monoclinic HfTaSe2Te2 (space group Cm, monoclinic), 2D form, 1L | GAM (remark: doubtful) | work function Φ 4.2 eV
Fe2CoRu5Ga8 (space group I4/mmm) | BEEF-vdW (remark: doubtful: it includes the strain energy of another functional's geometry) | mixing enthalpy with respect to P4/mmm FeCo3Ga4 and P4/mmm FeRu3Ga4 -4.244 meV/atom